| formula | symmetry | functional | highest polar LO phonon frequency [cm^-1] |
|---|---|---|---|
| BaAu2GeSeS3 | P1 | r2SCAN and r2SCAN+rVV10 | 382 |
| BaSrCa₂S₄ | #74 | r2SCAN and r2SCAN+rVV10 | 318 |
| SrRuO4 | I41/amd | r2SCAN and HSE06 | 874 |
| CaCd₂P₂ | #164 | DFT (r2SCAN) | 309 |